First-principles data

compound, symmetry, system, method, result
KFeF4, Cmc21, -, r²SCAN+rVV10, density 3.29 g/cm³; energy above competing phases 12 meV/atom; cohesive energy 4.41 eV/atom
KPd2H2, C2/m, -, DFT (r2SCAN), net moment 0.00 μB/atom
NbCoGe, F-43m, -, DFT (r2SCAN), volume 15.2 Å³/atom
LuFeNi4, F-43m, -, DFT (r2SCAN), net moment 0.76 μB/atom
Zr3PbH, Pm-3m, -, DFT (r2SCAN), density 8.71 g/cm³; energy above competing phases 33 meV/atom; cohesive energy 4.81 eV/atom; states at Fermi level 0.98 per eV per atom
GdIr5, P6/mmm, -, DFT (r2SCAN), largest atomic moment 7.03 μB; magnetisation 0.77 T; size of the spin polarisation at Fermi level 7 %; lead of parallel spins over the best other order 1 meV per magnetic atom
TlRh2SbO6, R-3, -, r²SCAN+rVV10, Young's modulus 84 GPa
CsHg4As3, P4/mmm, -, DFT (r2SCAN), bulk modulus 27 GPa
K2RhO2, Immm, -, hybrid DFT (HSE06), net moment 0.20 μB/atom
Cu2NiTiO4, P2/m, -, r²SCAN+U, bulk modulus 160 GPa
ZnMnTi2O6, R3, -, hybrid DFT (HSE06), computed band gap 3.11 eV
Cu3Mn4IrO12, R-3, -, DFT (r2SCAN), energy of formation -1.41 eV/atom
SrPb2(PF6)F5, P1, -, DFT (r2SCAN), volume 15.5 Å³/atom
Sr2Cd2P2Te, R-3m, "gap: HSE06, wavelength: 589, thickness: 500", r²SCAN+rVV10 with independent particles and HSE06's gap, electronic permittivity by independent particles 7.96
NbCoAl, Cmcm, -, DFT (r2SCAN), shear modulus 95 GPa; Young's modulus 240 GPa
Sc3CoC4H, Immm, -, DFT (PBE), energy of formation -0.45 eV/atom